r2SCAN predicts that Bi substituting for Ge (site 3 of 3) in Ge3Si13 [Pmm2] (16.7% Bi) has an a-axis length of 3.906 Å, a cell parameter along the b axis of 7.802 Å, a c-axis length of 11.01 Å, a ⟨d⟩ from the doped site to its 4 NNs of 2.640 Å and a relative change in mean atomic volume of 1.838 %.
MACE-MPA-0 (machine-learned potential) predicts that the (0 1 0) surface of orthorhombic SnCdTlKTe$_{4}$ [I222] (4.2 Å film) has a surface energy σ of 0.13 J/m^2.
GAM predicts that Se substituting for Br (Se$_\text{Br}$) in a sheet of Mn$_{2}$CdBr$_{6}$ (1 in 24) has an ionization potential of 5.94 eV.
HSE06 predicts that N substituting for Se (site 1 of 5) in a sheet of Hf3TiS3Se5 (1 in 15) (remark: doubtful) has a vacuum work function of 6.43 eV.
PET-OMat-S (machine-learned potential) predicts that tetragonal Cr$_{7}$V [I4/mmm] has a bulk modulus B$_{0}$ of 216 GPa.
PBEsol gives Mn substituting for Fe (Mn$_\text{Fe}$) in monoclinic FeMgLiO$_{3}$ [C2] (1 in 8) a total spin moment per cell of 1 μB and a largest local magnetic moment (spin contribution) of 3.761 μB.
vdW-DF2 gives the (11$\bar{2}$0) surface of trigonal WNbSi$_{2}$C$_{4}$ [P3m1] (6.3 Å film) a vacuum work function of 4.69 eV.
PBEsol gives a (11-20) film of NaAcTe2 (about 9 Å thick ({110} on the underlying cubic axes), with La for the outermost Ac) a mean nearest-neighbour (NN) spacing of 3.110 Å, a thickness excluding van der Waals radii of 7.220 Å and a nearest-neighbor distance between a substituted site and the rest of the film of 3.070 Å.
r2SCAN+SOC predicts that the (11$\bar{2}$0) surface of rhombohedral W$_{3}$Ta$_{2}$ [R$\bar{3}$m] (9.0 Å film) has a vacuum work function of 4.79 eV.
HSE06 predicts that the (0001) surface of trigonal Al$_{2}$Ti$_{6}$O [P$\bar{3}$m1] (4.6 Å film) has a calculated band-gap energy of 0.00 eV.
MACE-MPA-0 (machine-learned potential) predicts that substitutional nickel on the cobalt site (NiCo) in Ti2Rh2CoCuAl2 [P-4m2] (site fraction 1/4) has a ΔE$_{sub}$ of 0.02 eV.
rVV10 predicts that a two-dimensional structure of monoclinic PtSn$_{2}$Se$_{6}$ [C2/m] (1 layer) has an ionization potential of 5.79 eV.
AM05 predicts that the (0001) surface of hexagonal SnPtMg$_{2}$ [P6$_{3}$/mmc] (12.6 Å film) has a vacuum work function of 2.10 eV.
HSE03 gives orthorhombic Mo$_{3}$Nb$_{2}$Si$_{10}$ [Fmmm] a N(E) within ~0.4 eV of E$_{F}$ of 0.207 states/eV per atom.
r2SCAN gives orthorhombic InBaP [Pnma] a N(E) within ~0.4 eV of E$_{F}$ of 0.177 states/eV per atom.
HSE06 gives the (1 1 0) surface of tetragonal PdIrLa$_{2}$ [P4/mmm] (5.0 Å film) (remark: doubtful: it includes the strain energy of another functional's geometry) a surface energy σ of 0.66 J/m^2.